DFT results

When a substitutional I impurity at the Se site in Y$_{8}$SiSe$_{3}$S$_{4}$ (R-3m) (on 1 of 6 sublattice sites) is calculated with DFT (PBEsol), the substitution energy is 2.1 eV.

We ran DFT-LDA on a substitutional Cd impurity at the Pd site in PdAu$_{7}$ (Fm-3m) (on 1 of 4 sublattice sites) (remark: doubtful: it includes the strain energy of another functional's geometry) and found that its substitution energy is 0.0 eV.

We ran PET-OMat-S (machine-learned potential) on P substituting for S in In3Se2S (C2/m) (1 in 6) (remark: doubtful: it includes the strain energy of another functional's geometry) and found that its substitution energy is 1.6 eV.

We ran DFT-LDA on a substitutional Sr impurity at the Cd site in chalcopyrite CdSiAs$_{2}$ (on 1 of 8 sublattice sites) (remark: doubtful: it includes the strain energy of another functional's geometry) and found that its substitution energy is -0.5 eV.